DFT results

## Sr2Au3Zn4Al (C222)
r²SCAN results
remark: doubtful: the k-mesh, or the interpolation on it, may be too coarse
lattice constant a: 6.055 Å
lattice constant b: 6.120 Å

## SnSi5N8 (Pm)
GGA-PBEsol results
computed widest gap near the Fermi level: 2.954 eV
computed gap between filled and empty levels: 2.954 eV